First-principles data

clean tungsten (110) surface, tetrakis(dimethylamido)hafnium adsorbed on a full inhibitor layer of phenylphosphonic acid (bound by PhPO3H2 → PC6H6O3* + ½ H2; 2.0 per nm²), A = 1.48 nm² per cell
functional: rev-vdW-DF2//r2SCAN+rVV10
remark: not checked against measurements
non-dissociative adsorption energy (negative if bound): -0.83 eV

TiN(100) (clean surface), reaction Ru(tmm)(CO)3 → Ru(tmm)(CO)2* + CO* (Ru(tmm)(CO)3 = tricarbonyl(trimethylenemethane)ruthenium) at a full inhibitor layer of diethyl disulfide (bound by Et2S2 → 2 C2H5S*; 2.8 per nm²), at a gas pressure of 10 Pa, in a 1.78 nm² simulation cell
functional: transition-state theory on r2SCAN+rVV10
remark: not checked against measurements; its electronic state is in doubt; with estimated vibrations
Arrhenius activation energy at 250 °C, relative to the adsorbed state: 2.38 eV
log10 of the pre-exponential factor for the reaction from the adsorbed state in s⁻¹ at 250 °C: 11.3
lg(k/s⁻¹) for the reaction starting from the adsorbed state, 250 °C: -11.6
log10(r_fwd / s⁻¹) per site at 250 °C, reverse reaction neglected: -21.4

aminated m-HfO2(001) (3.8 μ-NH2 and 3.8 μ-OH per nm²), reaction N-H* + Ru(tmm)(CO)3 → N-Ru(CO)3(tmm·H)* (Ru(tmm)(CO)3 = tricarbonyl(trimethylenemethane)ruthenium), at a gas pressure of 10 Pa, in a 1.06 nm² simulation cell
functional: transition-state theory on rev-vdW-DF2//r2SCAN+rVV10
remark: this method missed its lab check on sticking probabilities; a lower, reacted state exists; the slab has a lower form; with estimated vibrations
lg(k/s⁻¹) for the reaction starting from the adsorbed state, 250 °C: -1.0

α-cristobalite SiO2(101) at a coverage of 4.9 Cl nm⁻², tetrakis(ethylmethylamido)hafnium adsorbed, A = 1.63 nm² per cell
functional: HSE06-D3(BJ)//r2SCAN+rVV10
remark: not checked against measurements
non-dissociative adsorption energy (negative if bound): -0.81 eV

clean ruthenium (0001) surface, reaction [C4H10O3Si]H* + HfCp(NMe2)3 → [C4H10O3Si]Hf(C5H5)(NMe2)2* + HNMe2 (HfCp(NMe2)3 = (cyclopentadienyl)tris(dimethylamido)hafnium) at a full inhibitor layer of butyltrihydroxysilane (bound by Si(nBu)(OH)3 → SiC4H11O3* + ½ H2; 5.1 per nm²), less one molecule per cell,, A = 1.57 nm² per cell
functional: r2SCAN+rVV10
remark: an unconfirmed saddle; the reference layer relaxed to a lower form
QTAIM charge of the reacting O atom at the transition state: -1.58 e
QTAIM charge of the reacting H atom at the transition state: 0.51 e
QTAIM charge of the reacting Hf atom at the transition state: 2.36 e
QTAIM charge of the reacting N atom at the transition state: -1.22 e

clean copper (111) surface, reaction Rh(acac)3 → Rh(acac)2* + acac* (Rh(acac)3 = tris(acetylacetonato)rhodium), at a gas pressure of 10 Pa, in a 1.48 nm² simulation cell
functional: transition-state theory on r2SCAN+rVV10
remark: this method missed its lab check on sticking probabilities; a lower, reacted state exists; with estimated vibrations
log10 of the pre-exponential factor for the reaction from the adsorbed state in s⁻¹ at 250 °C: 12.5
lg(k/s⁻¹) for the reaction starting from the adsorbed state, 250 °C: 6.7

distorted bare cubic TaN(100) surface, reaction pyridine → C5H4N* + H* (by C-H scission, with the H going to the surface's N), at a gas pressure of 10 Pa, in a 1.54 nm² simulation cell
functional: transition-state theory on r2SCAN+rVV10
remark: this method missed its lab check on sticking probabilities; a structure isn't fully relaxed; the ideal slab's distortion is peculiar to this cell; the product can fall back, so it assumes a further step that takes 1 s; with estimated vibrations
log10 of the net rate per site in s⁻¹ at 150 °C, ignoring competing reactions: -12.3
log10 of the net rate per site in s⁻¹ at 250 °C, ignoring competing reactions: -9.8
log10 of the net rate per site in s⁻¹ at 350 °C, ignoring competing reactions: -8.0
log10 of the net rate per site in s⁻¹ at 450 °C, ignoring competing reactions: -6.8